Within r2SCAN+rVV10, Al7SbSi16O42(O2)3 (#1) is found to have a density of 2.95 g/cm³, an energy above competing phases of 87 meV/atom and a cohesive energy of 6.23 eV/atom.
Within DFT-r2SCAN, PrCo12B6 (R-3m) is found to have a density of 8.03 g/cm³, an energy above competing phases of -5 meV/atom and a states at Fermi level of 0.54 per eV per atom.
Within MS2, Mg17GaAl11 (#8) is found to have a density of 2.26 g/cm³ and a states at Fermi level of 0.32 per eV per atom.
BaIr2O6 (#146) was studied in DFT-r2SCAN, where its density equals 7.37 g/cm³, its energy above competing phases equals 44 meV/atom, its cohesive energy equals 5.09 eV/atom and its states at Fermi level equals 0.29 per eV per atom.